With PET-MAD-S 1.6 (machine-learned potential), we obtain for triclinic La2AgAuO4 (No. 2) (uniaxial [010] strain of -1%) an energy relative to the unstrained cell of 0.471 meV/atom and a uniaxial stress, positive in tension of -0.800 GPa.